Simulation summary

Sc2InN3 (space group Immm) (-3.6% uniaxial strain along [100]) was studied in DFT-PBE, where its ε<sub>s</sub> equals 49.
Within DFT-PBE, ZnMg<sub>2</sub>O<sub>3</sub> (space group No. 164) (uniaxial strain ε = +3% along [0001]) is found to have an ε<sub>s</sub> of 17.